First-principles data

Formula & Symmetry & Case & Method & Remark & Result \\
\hline
AuAg$_8$ & I4/mmm, no. 139 & - & HSE06 & - & density of states within about 0.2 eV of the Fermi level 0.221 states/eV per atom \\
AgAu3O6 & P1 & - & SevenNet-l3i5 (machine-learned potential) & - & transverse speed of sound in a polycrystal 1.828 km/s; elastic Debye temperature 252.3 K \\
Sn$_5$Te$_7$ & P-3m1, no. 164 & - & MS1 & - & density of states within about 0.4 eV of the Fermi level 0.497 states/eV per atom \\
NbW$_2$B$_6$ & R-3m, no. 166 & - & r2SCAN-L & - & density of states within about 0.4 eV of the Fermi level 0.351 states/eV per atom \\
NbMo$_4$SSe$_9$ & - & neutral V$_{\mathrm{Se}}$ center (site 2 of 5) in a sheet, 30-atom cell & r2SCAN+SOC & doubtful & work function 5.50 eV \\
D019 WIr$_3$ & - & Sn$_{\mathrm{W}}$ center, 1 in 6 & r²SCAN & - & lattice constant a 5.523 Å; lattice constant c 4.419 Å; mean distance from the doped site to its 12 nearest neighbours 2.791 Å; change in volume per atom 1.068 % \\
NbMo3Se6Te2 & P3m1 & P substituting for Te (site 1 of 2), 1 in 8 & HSE06 & - & density of states within about 0.4 eV of the Fermi level 0.294 states/eV per atom \\
Li$_2$SiSe$_2$S & Cmc2$_1$, no. 36 & - & PBEsol & - & bulk modulus 34 GPa \\
Zr$_3$Ir$_2$RhAl$_3$ & P-62m, no. 189 & (10-10) slab, 18.3 Å film & r²SCAN & - & density of states within about 0.2 eV of the Fermi level 0.616 states/eV per atom \\
Sn4Te5 & P-3m1 & S substituting for Te (site 1 of 3), 5% S & rev-vdW-DF2 & - & density of states within about 0.4 eV of the Fermi level 0.510 states/eV per atom \\
YFeF6 & C2/m & (100) surface, 7.9 Å film & HSE06 & doubtful: it includes the strain energy of another functional's geometry & surface energy 0.97 J/m2 \\
SrScAgTe$_2$Se & Cmc2$_1$, no. 36 & - & PET-OMat-S+D3(BJ) (machine-learned potential) & - & shear modulus (Hill average) 22.10 GPa; Young's modulus (Hill average) 56.92 GPa; highest zone-centre vibration of the computed cell 222.9 cm⁻¹; energy of mixing from SrScAgTe3 and SrScAgSe3 in the Cmcm structure 14.51 meV/atom; Poisson's ratio (Hill average) 0.288; longitudinal speed of sound in a polycrystal 3.522 km/s \\
SrYZn$_2$Ga$_2$ & P-3m1, no. 164 & neutral Ga$_{\mathrm{Zn}}$ center, 24-atom cell & r²SCAN & - & mean outward shift of the defect site's first shell of neighbours 0.025 Å; largest shift of a host atom 0.046 Å \\
Hf$_2$SnSe$_6$ & C2/m, no. 12 & neutral V$_{\mathrm{Se}}$ center (next to 3 Hf), 27-atom cell, from the pure elements & rVV10 & - & defect formation energy 2.01 eV \\
BaScCuTe$_3$ & Cmcm, no. 63 & - & r2SCAN+D3(BJ) & - & calculated widest gap near the Fermi level 0.431 eV; calculated gap between filled and empty levels 0.431 eV \\
Ba$_6$HfO$_8$ & Fm-3m, no. 225 & neutral Ar$_{\mathrm{i}}$ center, 30-atom cell & r²SCAN & - & largest shift of a host atom 0.013 Å \\